The 121Sb nuclear gamma resonance (NGR) spectrum of SrKSbS4 (space group P2_1/m) was studied in r2SCAN+rVV10, where its Sb IS vs. InSb equals 3.02 mm/s, its Sb quadrupole interaction eQV_zz equals 1.23 mm/s, its EFG Vzz (Sb) equals -2.81 ×10²¹ V/m² and its EFG asymmetry parameter η at the Sb site equals 0.45.

Within r2SCAN+rVV10 shifted to the HSE06 gap, Cs2Ca2InCl7 (space group I4/mmm) is found to have a long-wavelength refractive index of 1.72, an optical permittivity ε_opt of 2.94, an optical constant n at 589 nm of 1.75, an optical anisotropy Δn in the long-wavelength limit of 0.004, a Δn(589 nm) of 0.003 and a νd of 31.

Cs4YAc3O8 (space group R-3m) was studied in r²SCAN, where its Bader partial charge averaged over Cs sites equals 0.79 e, its Bader partial charge averaged over Y sites equals 2.19 e, its Bader partial charge averaged over Ac sites equals 2.17 e and its Bader partial charge averaged over O sites equals -1.48 e.

Within r2SCAN with spin–orbit coupling, C6H4Cl2O2 (space group P2_1/c) is found to have a band gap Eg including spin-orbit coupling (r2SCAN) of 3.99 eV.

Within r2SCAN+rVV10, C16H16CdO10S (space group C2) is found to have a G-modulus of 8.2 GPa, a Young's modulus E of 21.5 GPa, a Poisson's ratio of 0.31, a ρ of 2.03 g/cm^3, a bulk modulus −V(∂P/∂V) of 18.1 GPa and a universal anisotropic index of 1.6.

Within r²SCAN, Ni5SbAs (space group P4/mmm) is found to have an imaginary part of the dielectric constant due to interband transitions at 0.5 eV of 49, an imaginary part of the dielectric constant due to interband transitions at 0.75 eV of 30, an imaginary part of the dielectric constant due to interband transitions at 1 eV of 32, an imaginary part of the dielectric constant due to interband transitions at 1.25 eV of 31, an imaginary part of the dielectric constant due to interband transitions at 1.5 eV of 23 and an imaginary part of the dielectric constant due to interband transitions at 2 eV of 17.

Within r²SCAN, Sr3Ni2Zn2As4 (space group P-3m1) is found to have a Bader partial charge averaged over Sr sites of 1.41 e, a Bader partial charge averaged over Ni sites of -0.28 e, a Bader partial charge averaged over Zn sites of 0.55 e and a Bader partial charge averaged over As sites of -1.19 e.

TiZnInGa (space group Pmmm) was studied in r²SCAN, where its unscreened plasma energy of the conduction electrons equals 4.90 eV, its minimum principal-axis bare plasma energy ħω_p,min equals 4.64 eV, its lowest plasmon energy equals 13.98 eV, its absorptance averaged over the solar spectrum in the opaque limit equals 47 %, its visible light transmission (VLT) through a 10 nm film equals 17 % and its spectral width of the hyperbolic regime equals 0.00 eV.